Simulation summary

With r²SCAN, we obtain for CoFe6Ge (space group #166) a bulk modulus B of 178 GPa.
With r²SCAN, we obtain for Mn3Fe9Co (space group P1) a V/N of 12.0 Å^3/atom.
With a hydrogen-like model (on r2SCAN's band mass), we obtain for a N vacancy (V_N) in indium mononitride (remark: a hydrogen-like estimate) an E_C − E_D of 0.00 eV and a trap depth of the deepest defect level, relative to the nearest band edge of 0.00 eV.
With r²SCAN, we obtain for Pd4Cu5Ge (space group P-1) a volumetric mass density of 10.29 g/cc, an E_hull (compound itself excluded from the hull) of 28 meV per atom, a cohesive energy of the solid of 4.18 eV/atom and a DOS(E_F) of 0.27 per eV per atom.
Calculations on the (001) facet of Hg7SrCs16I8Br24 (space group #8) with r²SCAN yield a surface energy γ of 0.07 J/m^2.
As measured, Bi (R-3m) has a work function of 4.4 eV (average of many determinations). With r2SCAN+rVV10, we obtain for the (0001) facet of elemental bismuth-I an E_vac − E_F of 4.12 eV.
With r²SCAN, we obtain for AlBi15Gd16O48 (space group #146) a bulk modulus B of 74 GPa.
Experiment gives InSe (hexagonal) a band gap of 1.32 eV (30 K). With HSE06, we obtain for indium(II) selenide (space group #58) a calculated bandgap energy of 1.59 eV.
Calculations on Li2NaSb (space group #225) with G0W0 with spin-orbit coupling yield a calculated bandgap energy of 1.61 eV.
Calculations on an O interstitial (O_i) in GaZnBa2 (space group #11) with r²SCAN yield a binding energy E_b of one inserted O atom of 4.55 eV, an effective volume of one added oxygen atom of 10.2 Å³ and a M_tot(host cell + one O atom) − M_tot(host cell) of -1.41 μB.
With r2SCAN+rVV10, we obtain for Pt2La4I (space group #166) a magnetic moment of 0.00 Bohr magnetons per atom.
Calculations on In2CdAg2S5 (space group #20) with r²SCAN yield a bulk modulus B of 59 GPa.